DFT results

| Formula | Case | Theory | Remark | Isotropic HFCC for lanthanum-139 [MHz] | Anisotropic HF constant b of ¹³⁹La (defined by A∥ = a + 2b) [MHz] |
|---|---|---|---|---|---|
| hexagonal lanthanum sesquioxide | vacant O site paired with Si replacing La, charge 0, spin 1/2, on the O site with 4 La at a mean 2.39 Å, about Cs symmetry, nucleus: La with 6 O at 2.33 to 2.83 Å, 3.87 Å from the atom with the most spin | PBEsol on HSE06 geometries | hardly checked against measurements for such a metal; this charge is never the stable one; the orbital term is left out, and may be large; the isotropic part lacks core polarization | 183 | 7.00 |